{"compound": "CSZr2 MAX phase", "space_group": "P63/mmc", "system": "neutral V_Zr, vs. pure elements, 32 atoms/cell", "method": "LDA", "remark": "doubtful: it includes the strain energy of another functional's geometry", "formation energy [eV]": 5.4}
{"compound": "LaNaTe2", "space_group": "R-3m", "system": "(10-10) slab, 7.9 Å thin film", "method": "SCAN", "ionization potential [eV]": 5.5}
{"compound": "AlAs3Ga2", "space_group": "Imm2", "system": "(1 0 0) slab, 10.2 Å thin film", "method": "PBE", "ionization potential [eV]": 5.1}
{"compound": "zinc-blende CuCl", "space_group": "F-43m", "system": "Te substituting for Cl, 1 in 16", "method": "PBE", "lattice constant a [Å]": 5.471, "mean distance from the doped site to its 4 nearest neighbours [Å]": 2.462, "change in volume per atom [%]": 2.530}
{"compound": "Ga2Al3P5", "space_group": "Imm2", "method": "PBEsol", "theoretical widest gap near the Fermi level [eV]": 1.465, "theoretical gap between filled and empty levels [eV]": 1.465}
{"compound": "ZnGeN2", "space_group": "R3m", "system": "(11-20) surface, 8.1 Å film", "method": "LDA", "remark": "doubtful: it includes the strain energy of another functional's geometry", "surface energy [J/m2]": 1.6}
{"compound": "HfTe2", "space_group": "P-3m1", "system": "vanadium substitutional on Hf, 1-in-9 replacement", "method": "PBE+D3(BJ)", "spin polarisation near the Fermi level [%]": 24.28}
{"compound": "La3ThZn2", "space_group": "Fmm2", "method": "PBEsol", "volume [Å³/atom]": 27}